Simulation summary

Boltzmann equation in r2SCAN+rVV10 gives GaAl3Sb4 in I-42m (temperature: 300) a mean lattice thermal conductivity in r2SCAN with dispersion forces at 300 K of 40.6 W/(m K), a lattice thermal conductivity in its worst direction at 300 K by the Boltzmann equation in r2SCAN of 39.38 W/(m K), a ratio of the best direction's lattice thermal conductivity to the worst's at 300 K by the Boltzmann equation in r2SCAN of 1.05, a mean width of the phonons, as a share of their frequency, at 300 K by the Boltzmann equation in r2SCAN of 0.35 % and a share of the lattice thermal conductivity that is tunnelling between modes at 300 K by the Boltzmann equation in r2SCAN of 0.25 %.

r2SCAN gives NaLiB2C2 in P-3m1 an energy of formation of -0.28 eV/atom.

r2SCAN+rVV10 predicts that the (10-12) surface of WSeS in P-6m2 (remark: may be polar) has a surface energy of 1.34 J/m2.

the RPA on formation and cohesion (on r2SCAN's orbitals) gives orthorhombic WP a formation energy by the RPA of -0.39 eV per atom and a cohesive energy by the RPA of 6.27 eV per atom.

r2SCAN predicts that BaInBrF in Cmcm has an energy above competing phases of 73 meV/atom.

Boltzmann equation in PET-MAD, on a structure that the potential relaxed and DFT didn't predicts that RbNa2LiSc4Si8O24 in C2/m (temperature: 300) has a share of the lattice thermal conductivity that is tunnelling between modes at 300 K by the Boltzmann equation in a learned potential of 32.10 %, a share of the heat-carrying phonons' scattering that is by four-phonon collisions at 300 K by the Boltzmann equation in a learned potential of 8.6 %, a free path beyond which half of the heat is carried at 300 K by the Boltzmann equation in a learned potential of 3.6 nm, a lattice thermal conductivity along a at 300 K by the Boltzmann equation in a learned potential of 1.61 W/(m K), a lattice thermal conductivity along b at 300 K by the Boltzmann equation in a learned potential of 2.20 W/(m K) and a lattice thermal conductivity along c at 300 K by the Boltzmann equation in a learned potential of 3.61 W/(m K).

r2SCAN predicts that NiBeSi in F-43m has a logarithmic mean energy of the phonons that couple in r2SCAN of 14.6 meV, a London penetration depth without defects in r2SCAN of 32 nm, a coherence length without defects in r2SCAN of 55 nm, a spread of the superconducting gap over the Fermi surface in r2SCAN of 27 %, a product of λ and the phonons' mean square energy in r2SCAN of 656 meV² and a depairing current density without defects of 173 MA/cm².

r2SCAN+rVV10 gives Sc2HfSe6 in P-31m a shear modulus of 12 GPa and a Young's modulus of 31 GPa.